tetragonal La2RhCu3Sb4 (lanthanum rhodium copper antimonide) in P-4m2, no. 115 | r2SCAN meta-GGA | permittivity at 633 nm (ε1) -1.8 | permittivity at 633 nm (ε2) 17
rhombohedral Y-Au-Zn compound YAu3Zn3 in R-3, no. 148 | r2SCAN meta-GGA | states at the Fermi level 0.27 per eV per atom